Zr2TaNbN4 in Pmm2, orthorhombic, Bi on the Nb site, 1/4 substitution | GGA-PBEsol | DOS within ~0.4 eV of EF: 0.340 states/eV per atom
diamond cubic Si in Fd-3m, (111) surface, 18.9 Å film, hydrogen-capped | GGA-PBEsol | VBM depth below vacuum: 4.68 eV
ordered In0.75Ga0.25S in P3m1, trigonal, Cd on the In site (site 1 of 3), 1/12 substitution | PBE+D3(BJ) (remark: doubtful: the moment doesn't fit the electron count, so bands are partly filled on this k-mesh) | total magnetic moment per cell: 0.555 μ_B | largest atomic spin magnetic moment: 0.033 μ_B
Be2ZnCdSe3Te in Pmm2, orthorhombic | r2SCAN+D3(BJ) | conduction-band effective mass: 0.22 m_0
(110)-oriented InLiO surface in P4/mmm, tetragonal, slab thickness = 8.6 Å | PW91 | DOS within ~0.2 eV of EF: 0.163 states/eV per atom
LiMg3Ag4 in Im-3m, cubic | PET-OMat-S (machine-learned potential) | Voigt–Reuss–Hill shear modulus: 22.09 GPa | Young's modulus E in the Hill approximation: 58.73 GPa | maximum zone-centre vibrational frequency of the computational cell: 289.9 cm⁻¹ | MgAg–LiAg mixing energy (Pm-3m endmembers as reference): -2.946 meV atom⁻¹ | νH: 0.329
δ′-Ti2N in I41/amd, (001) surface, 8.8 Å film | r²SCAN (remark: doubtful: it includes the strain energy of another functional's geometry) | E_surf: 2.01 J m⁻²
manganese selenide in P-3m1, trigonal, neutral Se monovacancy, 36-atom simulation cell, Se-rich chemical potentials | PET-OMat-S (machine-learned potential) | E_f: 2.71 eV
(010)-oriented PtNiGe2 surface in P21/m, monoclinic, slab thickness = 7.2 Å | GGA-PBE (remark: doubtful: it includes the strain energy of another functional's geometry) | E_surf: 1.29 J m⁻²
(100)-oriented ordered NiGe0.5Si0.5 surface in P21, monoclinic, slab thickness = 4.7 Å | PW91 | vacuum work function: 4.47 eV
FePtGa2 in P4/mmm | SevenNet-0 (machine-learned potential) | elastic constant C44: 53.39 GPa | νH: 0.373
TiTaMo2Si8 in C222, orthorhombic, neutral H interstitial, 24-atom supercell | GGA-PBEsol | DOS within ~0.4 eV of EF: 0.383 states/eV per atom
ordered Si0.5Sn0.5 in P-6m2, hexagonal | LDA | cell volume per atom: 25.8 Å³/atom
(11-20)-oriented AuNiSb2 surface in P-3m1, trigonal, slab thickness = 6.3 Å | GGA-PBE | mean NN distance: 2.619 Å | distance between the top and bottom atomic planes of the slab: 4.245 Å | shortest interatomic contact: 2.538 Å
CeMg2Si2-type BaPd2As2 | r²SCAN | unit-cell edge length a: 4.375 Å | lattice constant c: 5.815 Å; vs experiment: a = 4.346, c = 5.758 Å (CeMg2Si2 type)
CdZn3S3Se in P3m1, trigonal, Al on the Zn site (next to 4 S), biaxially strained by +3% in the ordered crystal's own (0001) plane, 1 out of 12 | GGA-PBEsol | unit-cell edge length a: 4.026 Å | lattice constant c: 12.72 Å | mean distance between the dopant and its 4 nearest neighbours: 2.343 Å | volume change per atom: 0.528 %